Computed values

When interstitial H in 3C-SiC (space group F-43m) (3C polytype, charge 0, spin 1/2, about Cs symmetry, nucleus: C with 4 Si at 1.87 to 1.89 Å, 4.42 Å from the atom with the most spin, mean of 3 alike) is calculated with HSE06 hybrid DFT (remark: this charge is never the stable one; the cell is far too small for this state), the principal ¹³C hyperfine coupling constant of smallest magnitude is 30.8 MHz, the ¹³C hyperfine principal value A_2 (intermediate in magnitude) is 30.9 MHz, the ¹³C hyperfine principal value A_zz (largest in magnitude) is 31.7 MHz and the core-polarization correction to the ¹³C Fermi-contact hyperfine coupling is 0.60 MHz.

We ran BEEF-vdW on rescaled rev-vdW-DF2 geometries on outward diffusion of C at the Ni/Si-terminated NiSi(111) surface (axes b < a < c, 1.3 C atoms/nm², from its most stable site up to 2.15 Å deep to that on the surface) (remark: not checked against measurements; a host atom moved far off its site; the saddle leads to a state with a displaced host atom) and found that its overall energy barrier without zero-point correction is 0.71 eV.